| formula | symmetry | theory | enthalpy of formation [eV per atom] |
|---|---|---|---|
| Ca₂PF | R-3m, no. 166 | r2SCAN meta-GGA | -2.22 |
| Mg3Pt4Al | P4/mmm | r2SCAN meta-GGA | -0.97 |
| CoMnO₃ | R-3, no. 148 | r2SCAN meta-GGA | -1.75 |
| ScTi₂PtN | I4/mcm, no. 140 | r2SCAN meta-GGA | -1.44 |
| BaSr₁₅Nb₈O₂₄N₈ | Cm, no. 8 | r2SCAN meta-GGA | -2.70 |
| BaLa₂ZnS₅ | I4/mcm, no. 140 | r2SCAN meta-GGA | -2.18 |
| PdGe₃₂Si₃₁ | P-43m, no. 215 | r2SCAN meta-GGA | 0.03 |
| ZrMn₄Al₈ | I4/mmm, no. 139 | r2SCAN meta-GGA | -0.34 |
| In₂₄OsAs₇Te₂₄ | Cm, no. 8 | r2SCAN+rVV10 | -0.30 |
| Sr₇PbW₁₆O₄₈ | C2/m, no. 12 | r2SCAN+U | -2.40 |
| CeThCN | R3m, no. 160 | r2SCAN meta-GGA | -1.03 |
| Zr2MoIn | Fm-3m | r2SCAN meta-GGA | -0.19 |
| A-site-ordered perovskite YCu3Mn4O12 | Im-3 | r2SCAN meta-GGA | -1.92 |
| TaCd₈Zn₇Si₁₆P₃₂ | I-4, no. 82 | r2SCANh | -0.31 |
| Ba₂Nb₁₅O₃₂ | R-3, no. 148 | r2SCAN meta-GGA | -2.89 |
| Be₁₅FeO₁₆ | Cm, no. 8 | PBE0 | -2.74 |